Simulation summary

When the aqueous cleavage of the Mo-O bond of MoO2(OH)-OMoO2OH (a cluster model of MoO3) by H2SO4 (3 further explicit waters, etchant at 1 mol/L, its parts already together, a path on which the metal first binds the new group) is calculated with r²SCAN-D4/SMD//B3LYP-D4 (remark: this method missed its lab check; rough, as its top isn't a saddle; the metal has fewer neighbors than in many solids, so may react far more easily than its film; the metal may hold too few waters; ωB97M-V's barriers on metals are below measured ones; forms with a further bridge, which can be much lower, were left out), the maximum Gibbs energy rise from the reactants or any minimum to a later transition state at 25 °C is 41.9 kJ mol⁻¹ and the lg(k/s⁻¹) per bond from Eyring theory at 25 °C and c(preassociated etchant) = 1 mol/L is 5.5.
When the splitting of the Si–N linkage of Si(NH2)2F-NHSiH3 (a molecular model of silicon nitride) by a pair of HF molecules in aqueous media (3 further explicit waters, etchant at 1 mol/L, its parts already together, associative path) is calculated with ωB97M-V/SMD//B3LYP-D4 (remark: this method missed its lab check; in ωB97M-V/SMD it lies below a neighboring minimum, so is no barrier from that side), the Gibbs free energy of TS3 (Si-F bond formation) relative to the separated reactants at 25 °C is -58.4 kJ mol⁻¹.
When an O atom (bonded to 1 In and 3 Zn; 2.88 Å from the defect) at an O vacancy holding one H (charge +1; as H on metal; the missing O was bonded to 1 Ga and 3 Zn; nearest metals Ga at 1.8 Å, Zn at 1.9 Å, Zn at 2.9 Å, Zn at 3.1 Å and Ga at 3.3 Å) in melt-quenched amorphous InGaZnO4 (quench rate 3 K/ps) is calculated with r2SCAN (remark: not checked against measurements; a learned potential made the glass; includes a lasting rearrangement of the glass; without the cell's charged background, about 0.2 eV higher per unit of positive charge; with the core hole its sign may differ), the initial-state chemical shift of the O 1s binding energy from its mean in the defect-free film is 0.31 eV and the initial-state contribution to the O 1s binding energy shift, referenced to the same atom with no defect present is 0.27 eV.
We ran r2SCAN on the W-W contact between bcc (110) faces with interfacial Cl at 7 at/nm² (listed from the bottom up, close-packed rows parallel) (remark: an idealized interface; a lower structure may exist) and found that its mean net atomic charge of interlayer Cl (Bader analysis) is -0.75 e and its closest Cl-W approach is 2.42 angstrom.